Crystal; System; Functional; Result
GaN (wurtzite), B content 8.33% of cation sites; (0001) film, -1% biaxial strain, Ga44B4N48 SQS cell, homogeneous polarization switching via the h-BN-like structure; r2SCAN; spontaneous polarization (half the charge switched along c) 141.4 μC/cm²
wurtzite-structure AlN alloyed with Y at 25% cation-site occupancy, Y atoms filling entire columns along c; stress: 0, cell: Al36Y12N48, polarization switching: homogeneous, path: via layered hexagonal; r2SCAN; spontaneous polarization (half the charge switched along c) 112.2 μC/cm²
wurtzite-structure ZnO alloyed with Mg at 50% cation-site occupancy, Mg atoms filling entire columns along c; stress: 0, cell: Zn24Mg24O48, polarization switching: homogeneous, path: via layered hexagonal; r2SCAN; spontaneous polarization (half the charge switched along c) 80.6 μC/cm²
GaN (wurtzite), Gd content 4.17% of cation sites; no applied stress, one quasirandom Ga46Gd2N48 supercell, single-domain homogeneous reversal by way of the h-BN-type structure; r2SCAN+rVV10; "spontaneous polarization (half the charge switched along c) 131.2 μC/cm²; mean travel of the anions relative to the cations 1.276 Å; effective charge of an anion over its travel -2.97 e"
AlN (wurtzite, P6_3mc); (0001)-oriented film at -3% epitaxial strain, biaxial, uniform switching through the hexagonal layered (h-BN-type) phase; LDA; spontaneous polarization (half the charge switched along c) 151.7 μC/cm²
wurtzite Ga0.75Sc0.25N with Al on 50% of the cation sites; stress-free, one quasi-random Al24Sc12Ga12N48 cell, uniform polarization reversal through the layered hexagonal structure; PBEsol; spontaneous polarization (half the charge switched along c) 118.3 μC/cm²
wurtzite AlN with B on 16.7% of the cation sites; (0001) film at +1% biaxial strain, one quasi-random Al40B8N48 cell, uniform polarization reversal through the layered hexagonal structure; LDA; spontaneous polarization (half the charge switched along c) 139.6 μC/cm²
wurtzite Al0.67Sc0.33N with Ga on 8.33% of the cation sites; (0001) film at +1% biaxial strain, one quasi-random Al28Sc16Ga4N48 cell, uniform polarization reversal through the layered hexagonal structure; r2SCAN; spontaneous polarization (half the charge switched along c) 105.5 μC/cm²
wurtzite AlN with Zn on 18.8% of the cation sites and compensating vacancies on 6.25% of the N sites; stress-free, one quasi-random Al39Zn9N45 cell, uniform polarization reversal through the layered hexagonal structure; r2SCAN+rVV10; "spontaneous polarization (half the charge switched along c) 116.7 μC/cm²; mean travel of the anions relative to the cations 1.132 Å; effective charge of an anion over its travel -2.97 e"
wurtzite Al0.75Sc0.25N with Y on 8.33% of the cation sites; (0001) film at +2% biaxial strain, one quasi-random Al32Sc12Y4N48 cell, uniform polarization reversal through the layered hexagonal structure; PBEsol; spontaneous polarization (half the charge switched along c) 92.2 μC/cm²
wurtzite Al0.67Sc0.33N with Gd on 16.7% of the cation sites; stress-free, one quasi-random Al24Sc16Gd8N48 cell, uniform polarization reversal through the layered hexagonal structure; LDA; spontaneous polarization (half the charge switched along c) 89.7 μC/cm²
wurtzite GaN in which Mg replaces 2.08% of the cations and O replaces 2.08% of the anions; no applied stress, one quasirandom Ga47MgN47O supercell, single-domain homogeneous reversal by way of the h-BN-type structure; LDA; spontaneous polarization (half the charge switched along c) 134.9 μC/cm²
AlN (wurtzite), Sc content 50% of cation sites; (0001) film, -3% biaxial strain, Al24Sc24N48 SQS cell, homogeneous polarization switching via the h-BN-like structure; r2SCAN; spontaneous polarization (half the charge switched along c) 112.9 μC/cm²
GaN (wurtzite), B content 6.25% of cation sites; no applied stress, one quasirandom Ga45B3N48 supercell, single-domain homogeneous reversal by way of the h-BN-type structure; LDA; spontaneous polarization (half the charge switched along c) 140.1 μC/cm²
GaN (wurtzite), Sc content 33.3% of cation sites; (0001) film, -3% biaxial strain, Ga32Sc16N48 SQS cell, homogeneous polarization switching via the h-BN-like structure; PBEsol; spontaneous polarization (half the charge switched along c) 131.7 μC/cm²
GaN (wurtzite), Y content 33.3% of cation sites; no applied stress, one quasirandom Ga32Y16N48 supercell, single-domain homogeneous reversal by way of the h-BN-type structure; r2SCAN+rVV10; "spontaneous polarization (half the charge switched along c) 106.0 μC/cm²; mean travel of the anions relative to the cations 1.163 Å; effective charge of an anion over its travel -3.01 e"
Al0.75Sc0.25N (wurtzite), Y content 8.33% of cation sites; no applied stress, one quasirandom Al32Sc12Y4N48 supercell, single-domain homogeneous reversal by way of the h-BN-type structure; LDA; spontaneous polarization (half the charge switched along c) 107.7 μC/cm²
ZnO (wurtzite), Mg content 66.7% of cation sites; (0001) film, 0% biaxial strain, Mg32Zn16O48 SQS cell, homogeneous polarization switching via the h-BN-like structure; LDA; spontaneous polarization (half the charge switched along c) 79.9 μC/cm²
wurtzite ZnO with Mg on 4.17% of the cation sites; stress-free, one quasi-random Zn46Mg2O48 cell, uniform polarization reversal through the layered hexagonal structure; r2SCAN; spontaneous polarization (half the charge switched along c) 84.6 μC/cm²
AlN (wurtzite), Gd content 8.33% of cation sites; (0001) film, -2% biaxial strain, Al44Gd4N48 SQS cell, homogeneous polarization switching via the h-BN-like structure; r2SCAN; spontaneous polarization (half the charge switched along c) 136.9 μC/cm²
wurtzite AlN with Y on 16.7% of the cation sites, with the dopants filling adjacent basal planes in turn; stress-free, Al40Y8N48 cell, uniform polarization reversal through the layered hexagonal structure; r2SCAN; spontaneous polarization (half the charge switched along c) 124.8 μC/cm²
GaN (wurtzite), Y content 8.33% of cation sites; (0001) film, -2% biaxial strain, Ga44Y4N48 SQS cell, homogeneous polarization switching via the h-BN-like structure; r2SCAN; spontaneous polarization (half the charge switched along c) 135.4 μC/cm²
GaN (wurtzite), Sc content 29.2% of cation sites; no applied stress, one quasirandom Ga34Sc14N48 supercell, single-domain homogeneous reversal by way of the h-BN-type structure; PBEsol; spontaneous polarization (half the charge switched along c) 119.4 μC/cm²
GaN (wurtzite), Sc content 16.7% of cation sites; (0001) film, +1% biaxial strain, Ga40Sc8N48 SQS cell, homogeneous polarization switching via the h-BN-like structure; LDA; spontaneous polarization (half the charge switched along c) 124.0 μC/cm²